Simulation summary

HfN(100) deposited on LiOH(001) / r2SCAN+rVV10 with HSE06 band edges (remark: this method failed a lab check: a barrier's change between two metals on one substrate) / n-type barrier height 0.43 eV / p-type barrier height 5.75 eV
CoGe₂(110) deposited on PdSe(001) / r2SCAN+rVV10 with HSE06 band edges (remark: this method failed a lab check: a barrier's change between two metals on one substrate) / n-type barrier height 0.19 eV / p-type barrier height 0.72 eV
In_Si substitutional impurity at the Er₃Si₅(0001)∥Si(111) interface, 1.3×10¹⁴ per cm² / r²SCAN (remark: an idealized interface; this method failed its lab check) / electron Schottky barrier height 0.29 eV / hole Schottky barrier height 0.49 eV
C₄₉-TiSi₂ on top of Si(111), with segregated H / r2SCAN with HSE06 band edges (remark: this method failed its lab check) / n-type barrier height 0.48 eV / p-type barrier height 0.64 eV
GaN/amorphous Sr₀.₅Ti₀.₅O₀.₉₁N₀.₃₉ interface / r2SCAN with hybrid band edges (remark: a learned potential made the glass; this method failed a lab check: barrier for electrons) / conduction band offset (CBO, the insulator relative to the semiconductor) 1.273 eV
ScRh on top of 3C-SiC(001) / r2SCAN with HSE06 band edges (remark: this method failed its lab check) / n-type barrier height 0.74 eV / p-type barrier height 1.48 eV
GaN/amorphous Si₀.₇Ga₀.₃O₁.₁₃N₀.₄₈ interface / r2SCAN with hybrid band edges (remark: a learned potential made the glass; this method failed a lab check: barrier for electrons) / conduction band offset (CBO, the insulator relative to the semiconductor) 2.335 eV
Fe₄N(110) deposited on Cu₃VS₄(110) / r2SCAN+rVV10 with HSE06 band edges (remark: this method failed a lab check: a barrier's change between two metals on one substrate) / n-type barrier height 0.51 eV / p-type barrier height 1.49 eV
ZrN(100)–1L ZrS₂ interface / r2SCAN+rVV10 with HSE06 band edges (remark: this method failed a lab check: a barrier's change between two contacts, against spectra) / n-type barrier height 0.301 eV / p-type barrier height 1.685 eV
TbTe(100) deposited on Te(101̄0) / r2SCAN+rVV10 with HSE06 band edges (remark: this method failed a lab check: a barrier's change between two metals on one substrate; 4f levels left out) / n-type barrier height 0.32 eV / p-type barrier height 0.09 eV
VPt on InP(001) / r2SCAN with HSE06 band edges (remark: this method failed its lab check) / n-type barrier height 0.44 eV / p-type barrier height 0.89 eV
P63/mmc Tc(0001) on P42/mnm ZnF2(101) / r2SCAN+rVV10 with HSE06 band edges (remark: this method failed a lab check: a barrier's change between two metals on one substrate) / n-type barrier height 1.79 eV / p-type barrier height 4.36 eV
ZrRu₂ on top of α-Ga₂O₃(0001) / r2SCAN with HSE06 band edges (remark: this method failed its lab check) / n-type barrier height 0.72 eV / p-type barrier height 3.91 eV
Rh on top of O-terminated diamond(001) / r2SCAN with HSE06 band edges (remark: this method failed its lab check) / n-type barrier height 1.91 eV / p-type barrier height 3.39 eV
LaS on top of Si(110) / r2SCAN with HSE06 band edges (remark: this method failed its lab check) / n-type barrier height 0.84 eV / p-type barrier height 0.28 eV
Rh(001)/polar orthorhombic hafnia-type ZrO₂(100) / r2SCAN+rVV10 with HSE06 band edges / n-type barrier height 2.02 eV
MnPd₃ on top of 6H-SiC(0001) / r2SCAN with HSE06 band edges (remark: this method failed its lab check) / n-type barrier height 1.26 eV / p-type barrier height 1.65 eV
Lu3Si5 on Si(001) / r2SCAN with HSE06 band edges (remark: this method failed its lab check) / n-type barrier height 0.05 eV / p-type barrier height 1.07 eV
Cu3Au(111) on Mg-ended KMgF3(001) (cubic perovskite structure) / r2SCAN+rVV10 with HSE06 band edges / n-type barrier height 4.81 eV
V₅Si₃ on top of 3C-SiC(001) / r2SCAN with HSE06 band edges (remark: this method failed its lab check) / n-type barrier height 0.19 eV / p-type barrier height 2.03 eV
SiGe₃/amorphous Ta₀.₈Mg₀.₂O₂.₂ interface / r2SCAN with hybrid band edges (remark: a learned potential made the glass; this method failed its lab check) / conduction band offset (CBO, the insulator relative to the semiconductor) 1.416 eV / valence band offset (VBO, hole barrier) 3.678 eV
Ga(010)/Si-terminated La₂SiO₅(010) / r2SCAN+rVV10 with HSE06 band edges / n-type barrier height 2.14 eV
V₃Si on top of Cd₂SeTe(001) / r2SCAN with HSE06 band edges (remark: this method failed a lab check: a barrier's change between two contacts on one III–V crystal; this method failed a lab check: a barrier's change between two nitrides or other such compounds on Si or Ge) / n-type barrier height -0.14 eV / p-type barrier height 1.24 eV
RhBi on top of Si(001) / r2SCAN with HSE06 band edges (remark: this method failed its lab check) / n-type barrier height 0.61 eV / p-type barrier height 0.51 eV
1L MoS₂/amorphous Y₀.₆Al₀.₄O₁.₅ interface / r2SCAN with hybrid band edges (remark: a learned potential made the glass; this method failed its lab check) / conduction band offset (CBO, the insulator relative to the semiconductor) 3.215 eV / valence band offset (VBO, hole barrier) 0.903 eV
ScSe(100) deposited on TeO₂(100) / r2SCAN+rVV10 with HSE06 band edges (remark: this method failed a lab check: a barrier's change between two metals on one substrate) / n-type barrier height 1.09 eV / p-type barrier height 3.04 eV
Ge₇Sn/amorphous Ta₀.₆Ge₀.₄O₂.₃ interface / r2SCAN with hybrid band edges (remark: a learned potential made the glass; this method failed its lab check) / conduction band offset (CBO, the insulator relative to the semiconductor) 2.188 eV / valence band offset (VBO, hole barrier) 4.051 eV
amorphous Sc0.7Al0.3O1.5 on InSb / r2SCAN with hybrid band edges (remark: a learned potential made the glass; this method failed its lab check) / conduction band offset (CBO, the insulator relative to the semiconductor) 3.36 eV / valence band offset (VBO, hole barrier) 2.921 eV
ZrMo₂(110) deposited on TiO₂(100) [P4₂/mnm] / r2SCAN+rVV10 with HSE06 band edges (remark: this method failed a lab check: a barrier's change between two metals on one substrate) / n-type barrier height 0.44 eV / p-type barrier height 2.94 eV
Nb3Ga2 on CdTe(110) / r2SCAN with HSE06 band edges (remark: this method failed its lab check) / n-type barrier height -0.07 eV / p-type barrier height 1.31 eV
Rh(111) on Li3PO4(010) (lithiophosphate structure) / r2SCAN+rVV10 with HSE06 band edges / n-type barrier height 4.46 eV
PdCoO₂ on top of diamond(110) / r2SCAN with HSE06 band edges (remark: this method failed its lab check) / n-type barrier height 3.46 eV / p-type barrier height 1.84 eV